First-principles data

adsorbate-free TiN(100) paired with non-crystalline SiO2 bearing 4.1 OH per square nanometre, initial uptake of tricarbonyl(trimethylenemethane)ruthenium after the inhibitor benzotriazole (100 Pa; a layer with a one-molecule gap in each cell wherever it stays), precursor at 10 Pa by transition-state theory on r²SCAN+rVV10 (no better than guessing on published processes) (remark: this method missed its lab check on sticking probabilities; first steps on ideal surfaces, not a film's selectivity; one patch of a glass that a learned potential made; the reference surface relaxed to a lower form; the slab has a lower form; this approach missed its lab check on selectivity; uptake on SiO2 may be too low; uptake on TiN(100) is rough) -> log₁₀(r(TiN(100))/r(SiO2)), T = 150 °C -27.3
dissociation of GaF2I⁻ into GaFI and F⁻ in the gas phase by ωB97M-V//ωB97X-D3(BJ) (remark: not checked against measurements) -> dissociation energy at 0 K 3.65 eV
molybdenum thermal ALD on the Mo(110) surface by alternating MoOCl4 and HCOOH pulses, doses: 10 Pa for 2 s then 100 Pa for 10 s, with 5 s purges by a mean-field microkinetic model on r²SCAN+rVV10//rev-vdW-DF2 (worse than guessing on published processes) (remark: this model missed its lab check; saturation is unsure, as dense layers rebuild the surface; no growth of Mo, with solid MoO2 favoured; that may be false, as this functional puts deposition too far uphill) -> net Mo gain per ALD cycle at a substrate temperature of 100 °C 0.00 atoms/nm², net Mo gain per ALD cycle at a substrate temperature of 200 °C 0.00 atoms/nm², net Mo gain per ALD cycle at a substrate temperature of 300 °C 0.00 atoms/nm², net Mo gain per ALD cycle at a substrate temperature of 400 °C 0.00 atoms/nm²
previously bare (111) facet of bixbyite-phase In2O3 on which O atoms at an areal density of 3.4 nm⁻² have each been replaced with 2 Cl, 1.78 nm² cell by RPBE//r²SCAN+rVV10 (remark: a rebuilt layer, which a real surface needn't reach) -> ΔE_vac vs. the unmodified surface (referenced to the potential deep in the slab) 0.76 eV
polar orthorhombic (Pca21) HfO2 with La on 6.25% of the cation sites and Ta on 6.25% of the cation sites, (001) film at 0% biaxial strain, one quasi-random Hf28La2Ta2O64 cell by r²SCAN+rVV10 -> unit-cell volume per cation site 33.76 Å^3, mean polar off-site displacement of the anion sublattice from fluorite 0.280 Å, mean in-plane stress (tensile positive) 0.1 GPa
Rh in Fm-3m, in shear on (111) along [11-2], other stresses relaxed by DFT-r2SCAN -> shortest interatomic distance d(Rh–Rh) at the highest stress for pairs that were neighbours before straining 2.65 Å, length of the longest original Rh–Rh bond at the stress maximum 2.89 Å
amorphous indium-gallium oxide (3:1 In:Ga), In atom (with a share of the trapped electrons; neighbours O at 2.13, 2.21, 2.29 and 2.49 Å; nearest metal In at 2.88 Å; 2.21 Å from the defect) at an O vacancy (charge 0; the missing O was bonded to 3 In and 1 Ga; nearest metals In at 1.9 Å, In at 2.2 Å, In at 2.5 Å, Ga at 3.1 Å and Ga at 3.5 Å) by DFT-r2SCAN (remark: a learned potential made the glass; it may ionize in a larger cell; includes a lasting rearrangement of the glass) -> n_s(defect) − n_s(no defect) within the same atom's sphere 0.16
gas-phase dissociative ionization e⁻ + YCl2(OEt) → YCl(OEt) + Cl⁺ + 2 e⁻ by B2GP-PLYP-D3(BJ)//ωB97X-D3(BJ) (remark: not checked against measurements) -> reaction threshold energy from thermochemistry at 0 K 18.12 eV
amorphous InGaZnO4 of low density (5.24 g/cm³), O vacancy (charge +1; the missing O was bonded to 1 In, 1 Ga and 1 Zn; nearest metals Ga at 1.6 Å, Zn at 2.4 Å, In at 3.3 Å, Zn at 3.3 Å and Zn at 3.4 Å) by LAK on r²SCAN geometries (remark: not checked against measurements; a learned potential made the glass; this form is never the stable one in HSE06) -> standard deviation σ of the entire In, Ga and H hyperfine pattern in ESR 103.8 mT, standard deviation of the complete electron paramagnetic resonance line shape from hyperfine coupling to all indium, gallium and hydrogen nuclei but the single largest contributor 8.1 mT, fractional spin participation ratio in a supercell of approximately 170 atoms 0.030
gas-phase dissociation In(Me-amd) → In + Me-amd, Me-amd: N,N'-dimethylacetamidinato by B2GP-PLYP-D3(BJ)//ωB97X-D3(BJ) (remark: not checked against measurements) -> BDE at 0 K 3.42 eV
AlN (wurtzite), Sr content 25% and Zr content 25% of cation sites, stress-free, one quasi-random Al24Sr12Zr12N48 cell, single domain by DFT-r2SCAN (remark: not checked against measurements) -> elastic stiffness coefficient c11 (Voigt notation) 203 GPa, elastic stiffness coefficient c12 (Voigt notation) 112 GPa, elastic stiffness coefficient c13 (Voigt notation) 95 GPa, elastic stiffness coefficient c33 (Voigt notation) 140 GPa, elastic stiffness coefficient c44 (Voigt notation) 63 GPa
Al_Si in CsCl-type RuSi(110) (Ru/Si termination, site depth 2.1 Å) by rev-vdW-DF2 (remark: this method missed its lab check on pure metals) -> Al_Si defect formation energy with chemical potentials from solid Al and solid Si -0.33 eV, solute segregation energy (zero at the corresponding site 4.2 Å deep, negative where this site is more stable) 0.13 eV
CrB-type vanadium monoboride by rev-vdW-DF2 (remark: not checked against measurements) -> enthalpy of formation at 298 K (harmonic approximation) -0.857 eV atom⁻¹
amorphous indium-zinc oxide (1:3 In:Zn), In atom (bonded to 6 O; 3.28 Å from the defect) at an O vacancy holding one H (charge +1; as H on metal; the missing O was bonded to 1 In and 3 Zn; nearest metals Zn at 1.9 Å, Zn at 1.9 Å, Zn at 2.5 Å, In at 2.7 Å and In at 3.3 Å) by DFT-r2SCAN (remark: not checked against measurements; a learned potential made the glass; the structure isn't a minimum in HSE06; without the cell's charged background, about 0.2 eV higher per unit of positive charge; with the core hole its sign may differ) -> initial-state In 1s binding energy relative to the average for indium in the defect-free film 0.13 eV, change in the atom's initial-state In 1s binding energy on introducing the defect 0.16 eV
the first transition state in the aqueous cleavage of the Si-N bond of Si(NH2)2(OH)-NHSiH3 (a cluster model of silicon nitride) by HF with HCl, 3 further explicit waters, etchant at 1 mol/L, its parts already together, associative path; at this point: Si-F forms by B3LYP-D4/C-PCM -> Si–N(leaving group) distance 1.676 Å, magnitude of the imaginary frequency ν‡ 105 1/cm, d(Si–F) of the forming bond 2.752 Å, angle of the bond being formed to the leaving-group bond 80 deg
SiO2/Si(001), Si dangling bond (backed by three Si, a centre of the Pb family) near the interface, 0.9 Å into the Si from interface 1, total charge +1, reaction: Si-H + H on an anion → bare Si + H2 by DFT-r2SCAN (remark: one path at one site in one model; the H2 is bound to the site; may include a change elsewhere in the stack; the same calculation in HSE06 missed its lab check) -> energy of the activated complex (ref. neutral DB alone, H2(g) and one hole at the Si VB edge) 0.84 eV, FS energy vs. bare neutral DB, H2(g) and a hole at the Si VB edge 0.44 eV
clean m-HfO2(-111), Cl atom (bonded to Hf, and to 2 Hf of the surface) of intact adsorbed HfCl4, coverage 0.76 per nm² by PBEsol ΔSCF on r²SCAN+rVV10 geometries (remark: not checked against measurements; partly dissociated, with a bond stretched by over 18%) -> E_B(Cl 2p3/2) − E_B(Cl 2p3/2, Cl bonded to Hf in HfCl4 gas) -2.30 eV
a-InGaZnO (In:Ga:Zn = 3:1:2), In atom (neighbours O at 2.19, 2.24, 2.24, 2.33 and 2.64 Å; H at 2.37 Å; nearest metal Ga at 2.86 Å; 2.2 Å from the defect) with the most spin in its sphere at an O vacancy holding one H (charge 0; as H on metal; the missing O was bonded to 2 In, 1 Ga and 1 Zn; nearest metals Zn at 1.9 Å, Ga at 2.0 Å, In at 2.1 Å, In at 2.2 Å and Ga at 3.7 Å) by HSE06 on r²SCAN geometries (remark: not checked against measurements; a learned potential made the glass; it may ionize in a larger cell; this method's Ga and In couplings were 30 to 70% too small in two measured radicals; the isotropic part lacks core polarization; this form is never the stable one in HSE06) -> isotropic ¹¹⁵In HFCC 6935 MHz, ¹¹⁵In HFCC (smallest-magnitude principal component) 6862 MHz, principal ¹¹⁵In hyperfine coupling constant of intermediate magnitude 6863 MHz, principal value of A(¹¹⁵In) with the largest magnitude 7079 MHz
previously adsorbate-free (110) face of GaAs loaded with 8.9 HF per square nanometer, 1.35 nm² cell by r²SCAN+rVV10 -> avg. Bader partial charge prior to modification, surface As binding 1 added H -0.63 e, ⟨q_Bader⟩ after modification, surface As coordinated by 1 added H -0.30 e, d_bb(As–Ga), mean over intact back bonds, before modification, surface As bonded to 1 added H 2.435 Å, mean bond distance from surface As carrying 1 added H to its back-bonded Ga neighbors, intact bonds, after modification 2.450 Å
Ru(0001)-(2×2) with 0.25 ML of O in hcp sites, Pt atom (in C9H15Pt; bonded to 8 C) of the adsorbed product of the step Pt(MeCp)Me3 → C9H15Pt* + H* (Pt(MeCp)Me3 dissociates at a C-H bond of the ring's methyl), coverage 0.99 per nm² by r²SCAN+rVV10 (remark: the product may have lower forms) -> Pt-C bond length (min) 2.05 Å, longest Pt-C bond distance 2.42 Å, height z (z = 0 at the top heavy atom of the adsorbate-free surface) 3.7 Å
Mo(CO)2 adsorbed on Mo/N-terminated β-Mo2N(001) by r²SCAN+rVV10//rev-vdW-DF2 (remark: the same calculation in rev-vdW-DF2 missed its lab check; the surface itself rearranges) -> formation energy taking Mo(s), CH4(g), H2O(g) and H2(g) as the reference states 2.87 eV
otherwise hydrogen-terminated Si(110) surface, band of the antisymmetric Si-Cl stretch of Cl bonded to Si (one mode per cell) at the reacting site after the step SiH2Cl2(g) → SiHCl2* + H* (at two bonded surface atoms (bare Ge and bare Ge)), 1.3 nm² cell by r²SCAN+rVV10 (remark: the product may have lower forms) -> mean bond distance of the stretching bonds 2.055 Å, interatomic force constant along the bond axis, from the Cartesian Hessian 14.4 eV/Å²
gaseous BH2(NCO)⁻, doublet, anion of: (isocyanato)borane by ωB97X-D3(BJ) -> charge on the B atom from Hirshfeld population analysis (HPA) -0.23 e, Hirshfeld charge on each H atom -0.14 e, Hirshfeld charge on the isocyanato ligand -0.49 e, Hirshfeld spin population on the B atom 0.66, Hirshfeld spin population per H atom 0.06, Hirshfeld spin population on the isocyanato ligand 0.23
aluminum nitride (AlN) in P6_3mc, cleavage along the (10-10) plane, wurtzite structure, cut between atomic planes 1.79 Å apart, with Al and N outermost on both sides by DFT-r2SCAN -> decohesion energy without relaxation at a separation of 1.4 Å beyond the equilibrium interplanar spacing 4.627 J m⁻², decohesion energy without relaxation at a separation of 1.9 Å beyond the equilibrium interplanar spacing 5.335 J m⁻², decohesion energy without relaxation at a separation of 2.6 Å beyond the equilibrium interplanar spacing 5.761 J m⁻², decohesion energy without relaxation at a separation of 3.6 Å beyond the equilibrium interplanar spacing 5.948 J m⁻², ideal work of separation (rigid, fully separated) 6.006 J m⁻²
GaAs (F-43m) with Si on 6.25% of the As sites (1.4×10²¹ cm⁻³), periodic array of neutral dopants, at the undoped r2SCAN lattice by DFT-r2SCAN -> mean linear strain ε_lin if the fixed-cell constraint were released -0.071 %, (Δa/a)/N_dopant -0.51 Å^3
β-Si3N4(0001) bearing 6.0 NH2 groups and 6.0 NH groups per nm², reaction N-H* + N-SiH2I* → (N)2SiH2* + HI (later ligand exchange; following N-H* + SiH2I2 → N-SiH2I* + HI; the grafted Si is bonded to one NH of the surface), 1.50 nm² cell by transition-state theory on ωB97M-V//r²SCAN+rVV10 (remark: r2SCAN+rVV10 missed its lab check on barriers; the products lie above the transition state) -> log10 of the rate constant in s⁻¹ at 100 °C 2.5, log10 of the rate constant in s⁻¹ at 200 °C 4.4, log10 of the rate constant in s⁻¹ at 300 °C 5.6, log10 of the rate constant in s⁻¹ at 400 °C 6.5
gas-phase reaction Nb(NEt2)5 + H2O → Nb(NEt2)4(OH) + HNEt2 by ωB97M-V//PBE0-D3(BJ) (remark: not checked against measurements) -> reaction enthalpy ΔH_r at T = 298 K -60.0 kJ mol⁻¹, Gibbs free energy of reaction at 298 K and 1 bar -79 kJ mol⁻¹, Gibbs free energy of reaction at 500 K and 1 bar -92 kJ mol⁻¹, Gibbs free energy of reaction at 700 K and 1 bar -104 kJ mol⁻¹
amorphous indium-gallium oxide (1:5 In:Ga), O atom (bonded to 4 Ga; 2.31 Å from the defect) at interstitial H (charge -1; as H on metal; nearest metals Ga at 1.7 Å, Ga at 1.8 Å, Ga at 2.3 Å, Ga at 2.8 Å and In at 3.3 Å) by DFT-r2SCAN (remark: not checked against measurements; a learned potential made the glass; usually not the lowest form at this charge; without the cell's charged background, about 0.2 eV higher per unit of positive charge; with the core hole its sign may differ) -> initial-state O 1s binding energy relative to the average for oxygen in the defect-free film -0.34 eV, change in the atom's initial-state O 1s binding energy on introducing the defect -0.06 eV
amorphous In-Ga-Zn oxide (In:Ga:Zn = 2:2:1), Zn atom (bonded to 5 O; 3.14 Å from the defect) at interstitial H (charge +1; as a hydroxyl; nearest metals Ga at 2.5 Å, Zn at 2.6 Å, In at 2.8 Å, In at 2.8 Å and In at 3.0 Å) by DFT-r2SCAN (remark: not checked against measurements; a learned potential made the glass; without the cell's charged background, about 0.2 eV higher per unit of positive charge; with the core hole its sign may differ) -> initial-state Zn 1s binding energy relative to the average for zinc in the defect-free film 0.01 eV, change in the atom's initial-state Zn 1s binding energy on introducing the defect 0.08 eV
gaseous SiF(OH)3, name: fluorotrihydroxysilane by PBE0-D3(BJ)//ωB97X-D3(BJ) (remark: not checked against measurements) -> IP_vert 11.90 eV, adiabatic IE 11.17 eV
gas-phase reaction Ga(dmap) → Ga + dmap, dmap: 1-dimethylamino-2-propoxo by a collision-limit estimate on CCSD(T)//PBE0-D3(BJ) (remark: not checked against measurements) -> upper limit of log10 k∞ (k∞ in s⁻¹) at 200 °C -31.9, upper limit of log10 k∞ (k∞ in s⁻¹) at 300 °C -23.4, upper limit of log10 k∞ (k∞ in s⁻¹) at 400 °C -17.3
gaseous ReF3 by r²SCAN-D4//PBE0-D3(BJ) -> energy of the quintet relative to the triplet 17.3 kJ/mol, triplet → BS singlet spin-state energy ΔE 29.6 kJ mol⁻¹